r2SCAN on r2SCAN+rVV10 geometries gives a surface Ru atom (bonded to 9 Ru, and to 2 C of the adsorbate; 0.1 Å above the adsorbate-free surface's top heavy atom; one of 2 alike) beside intact adsorbed C2H2 on adsorbate-free Ru(0001) (surface coverage 0.99 nm⁻²) a Bader charge of Ru (ground state) of 0.14 e and a Bader charge of Ru (with the core hole, counting its charge) of -0.17 e.